r2SCAN+rVV10 predicts that KZnAs in P63/mmc, no. 194 has a density of 3.87 g cm⁻³, an E_compound − E_competing phases of -100 meV per atom and a cohesive energy (E_coh) of 2.48 eV atom⁻¹.
r2SCAN+rVV10 predicts that beta-V2O5 in P21/m has a density of 3.87 g cm⁻³ and a cohesive energy (E_coh) of 5.94 eV atom⁻¹. Experimentally, V2O5 (Pmmn) has a density of 3.4 g/cm³ (given as relative density) and a cohesive energy of 5.56 eV per atom.
r²SCAN predicts that TmPd2Si2 in I4/mmm has a density of 8.74 g cm⁻³, an E_compound − E_competing phases of -71 meV per atom and a N(E_F) of 0.43 per eV per atom.
r²SCAN predicts that Cu2SiSe3 in Cc, no. 9 has a density of 5.25 g cm⁻³, an E_compound − E_competing phases of 18 meV per atom and a cohesive energy (E_coh) of 3.69 eV atom⁻¹. In the lab, it shows a density of 5.237 g/cm³ (β, monoclinic, X-ray density).
r²SCAN predicts that BaPbSn2O6 in Imm2 has a density of 8.07 g cm⁻³ and a cohesive energy (E_coh) of 4.86 eV atom⁻¹.
r²SCAN gives K4BaBi2 in Pmm2, no. 25 a density of 3.81 g cm⁻³ and a cohesive energy (E_coh) of 2.09 eV atom⁻¹.
r²SCAN gives tetragonal lanthanum oxychloride a density of 5.33 g cm⁻³ and an E_compound − E_competing phases of -207 meV per atom. Experiment gives it a density of 5.41 g/cm³.
r²SCAN gives Ag3Co(CN)6 in P-31m a density of 3.14 g cm⁻³, an E_compound − E_competing phases of 370 meV per atom and a cohesive energy (E_coh) of 5.12 eV atom⁻¹.
r²SCAN gives Li7NBr4 in Imm2 a density of 2.81 g cm⁻³, an E_compound − E_competing phases of 24 meV per atom and a cohesive energy (E_coh) of 3.07 eV atom⁻¹.
PBEsol gives SrSnGe2 in P4/mmm, no. 123 a density of 6.27 g cm⁻³ and a N(E_F) of 0.34 per eV per atom.
r2SCAN+rVV10 gives germylrubidium in Cm, no. 8 a density of 2.73 g cm⁻³, an E_compound − E_competing phases of 23 meV per atom and a cohesive energy (E_coh) of 2.56 eV atom⁻¹.
r2SCAN+rVV10 gives BaAuInSb in Cmcm a density of 8.21 g cm⁻³, an E_compound − E_competing phases of 71 meV per atom, a cohesive energy (E_coh) of 3.63 eV atom⁻¹ and a N(E_F) of 0.37 per eV per atom.
r²SCAN gives chalcopyrite CuInS2 in I-42d a density of 4.75 g cm⁻³, an E_compound − E_competing phases of -42 meV per atom and a cohesive energy (E_coh) of 3.69 eV atom⁻¹. In the lab, CuInS2 (I-42d) shows a density of 4.75 g/cm³ (chalcopyrite).
r²SCAN predicts that CaZnTi2O6 in P42/nmc, no. 137 has a density of 4.70 g cm⁻³, an E_compound − E_competing phases of 15 meV per atom and a cohesive energy (E_coh) of 6.04 eV atom⁻¹.
r²SCAN gives thorium monoarsenide in P63/mmc, no. 194 a density of 9.06 g cm⁻³, a cohesive energy (E_coh) of 5.80 eV atom⁻¹ and a N(E_F) of 0.547 per eV per atom.
PBEsol predicts that MgHfH4 in R-3m, no. 166 has a density of 6.71 g cm⁻³ and a N(E_F) of 0.12 per eV per atom.
r²SCAN gives Li2AgPb in F-43m, no. 216 a density of 7.30 g cm⁻³, an E_compound − E_competing phases of -15 meV per atom, a cohesive energy (E_coh) of 2.51 eV atom⁻¹ and a N(E_F) of 0.26 per eV per atom.
r²SCAN gives LiCdGa in P6/mmm a density of 5.51 g cm⁻³, a cohesive energy (E_coh) of 1.98 eV atom⁻¹ and a N(E_F) of 0.285 per eV per atom.
r2SCAN+rVV10 gives LiInGeTe4 in I-4, no. 82 a density of 4.97 g cm⁻³ and a cohesive energy (E_coh) of 3.04 eV atom⁻¹.
PBEsol gives RhPt4SnP in P4/mmm, no. 123 a density of 15.96 g cm⁻³ and a N(E_F) of 0.14 per eV per atom.
r2SCAN+rVV10 gives Ca5HgBi3 in P63/mcm, no. 193 a density of 6.32 g cm⁻³, an E_compound − E_competing phases of 17 meV per atom, a cohesive energy (E_coh) of 3.12 eV atom⁻¹ and a N(E_F) of 0.46 per eV per atom.
r²SCAN predicts that Na2Zr(O2)3 in P31m, no. 157 has a density of 3.19 g cm⁻³ and a cohesive energy (E_coh) of 4.32 eV atom⁻¹.
r²SCAN gives Ba2AgF7 in C2/m, no. 12 a density of 5.11 g cm⁻³, an E_compound − E_competing phases of 17 meV per atom and a cohesive energy (E_coh) of 4.31 eV atom⁻¹.
r²SCAN gives Ba2PbZrO6 in P4/nbm a density of 7.28 g cm⁻³, an E_compound − E_competing phases of 7 meV per atom and a cohesive energy (E_coh) of 5.72 eV atom⁻¹.